Computed values

Task: estimate the HSE06 hybrid DFT result for rocksalt boron arsenide (remark: doubtful: it includes the strain energy of another functional's geometry).
Answer: formation energy 0.95 eV/atom

Task: estimate the HSE06 hybrid DFT result for monoclinic NiCo2Pt6Mg3 (#12) (remark: doubtful: the cell isn't fully relaxed).
Answer: formation energy -0.71 eV/atom

Task: estimate the PET-OMat-S (machine-learned potential) result for VAu2 (Immm) (remark: not the ground state; doubtful: it relaxed to a cell whose proportions differ from the given one's by over 8%).
Answer: formation energy -0.02 eV/atom

Task: estimate the DFT (PBEsol) result for rhombohedral Al3PtLu2 (#166).
Answer: formation energy -0.79 eV/atom

Task: estimate the r²SCAN+rVV10 result for cubic RuScK2O6 (#225) (remark: doubtful: it includes the strain energy of another functional's geometry).
Answer: formation energy -2.03 eV/atom

Q: What does PET-OMat-S (machine-learned potential) give for tetragonal SnCdLi2Te4 (#121)?
A: The formation energy is -0.58 eV/atom.

Task: estimate the SCAN+rVV10 result for orthorhombic ordered BaS0.2Se0.8 (#71) (remark: doubtful: it includes the strain energy of another functional's geometry).
Answer: formation energy -2.38 eV/atom

Q: What does DFT (PBEsol) give for tetragonal MgLiCsS2 (#119)?
A: The formation energy is -1.42 eV/atom.

Task: estimate the HSE06 hybrid DFT result for cubic ordered RbCl0.25Br0.75 (#221).
Answer: formation energy -1.96 eV/atom

Q: What does HSE06 hybrid DFT give for tetragonal Mn3Ta2Ti (#123) (remark: doubtful: it includes the strain energy of another functional's geometry)?
A: The formation energy is 0.41 eV/atom.

Task: estimate the r2SCAN meta-GGA result for cubic AuMgSb (#216).
Answer: formation energy -0.48 eV/atom

Task: estimate the DFT-LDA result for tetragonal Ir2CdGe2 (#139).
Answer: formation energy -0.04 eV/atom

Task: estimate the r2SCAN meta-GGA result for Cu2MnGeSe4 (I-42m).
Answer: formation energy -0.46 eV/atom

Task: estimate the r²SCAN+rVV10 result for monoclinic Ga4SrS7 (#15).
Answer: formation energy -1.16 eV/atom

Q: What does DFT (PBEsol) give for cubic Hg3GaAu4Mg4 (#215)?
A: The formation energy is -0.32 eV/atom.

Task: estimate the MS2 result for tetragonal ZnCu3W2 (#123).
Answer: formation energy 0.20 eV/atom

Task: estimate the LAK result for rhombohedral Al3ScMg2O8 (#166) (remark: doubtful: it includes the strain energy of another functional's geometry).
Answer: formation energy -3.33 eV/atom

Task: estimate the r2SCAN meta-GGA result for V2SnPtS8 (P3m1) (remark: doubtful: it includes the strain energy of another functional's geometry).
Answer: formation energy -0.70 eV/atom

Task: estimate the vdW-DF-C09 result for orthorhombic AgLaSrSSe2 (#63) (remark: doubtful: it includes the strain energy of another functional's geometry).
Answer: formation energy -1.74 eV/atom

Task: estimate the GAM result for monoclinic ordered Sc0.5In0.5Zr2N3 (#12).
Answer: formation energy -0.76 eV/atom

Q: What does optB88-vdW give for HgMnSSe (Cm) (remark: not the ground state; doubtful: it includes the strain energy of another functional's geometry)?
A: The formation energy is -0.29 eV/atom.

Task: estimate the RPA@r²SCAN result for trigonal NiPS (#156).
Answer: formation energy -0.13 eV/atom

Q: What does WC give for Cd2SnSiAs4 (I-4) (remark: doubtful: it includes the strain energy of another functional's geometry)?
A: The formation energy is -0.09 eV/atom.

Task: estimate the SCAN+rVV10 result for cubic AuCs2I (#225).
Answer: formation energy -1.16 eV/atom

Task: estimate the DFT (PBEsol) result for cubic AgPdLuMg (#216).
Answer: formation energy -0.53 eV/atom

Task: estimate the r²SCAN+D3(BJ)-ATM+SOC result for V2Pd (P4/nmm).
Answer: formation energy -0.19 eV/atom

Task: estimate the DFT-LDA result for tetragonal Zn2Pd2Ca (#139).
Answer: formation energy -0.53 eV/atom

Task: estimate the PET-MAD-S 1.6 (machine-learned potential) result for rhombohedral ordered In0.5Al0.5As0.25Sb0.75 (#160).
Answer: formation energy -0.28 eV/atom

Task: estimate the r²SCAN+rVV10 result for tetragonal Pd2NbCd (#123).
Answer: formation energy -0.39 eV/atom

Q: What does PET-OMat-S (machine-learned potential) give for tetragonal Co2LaSiAs (#107)?
A: The formation energy is -0.76 eV/atom.

Task: estimate the r2SCAN meta-GGA result for tetragonal ScRb2Cl5 (#123).
Answer: formation energy -2.39 eV/atom

Task: estimate the DFT (PBEsol) result for trigonal HfTa4VC6 (#164).
Answer: formation energy -0.70 eV/atom